Simulation summary

## MgO (Fm-3m), N on O's site next to Na on Mg's site, charge 0, spin 1, about C2v symmetry, nucleus: Mg with 5 O at 2.02 to 2.12 Å and 1 N at 2.22 Å, 2.22 Å from the atom with the most spin, mean of 4 alike
HSE06 results
remark: the isotropic part lacks core polarization
isotropic part of the ²⁵Mg hyperfine tensor: 1.76 MHz
anisotropic ²⁵Mg hyperfine coupling constant b (A∥ = a + 2b): -0.50 MHz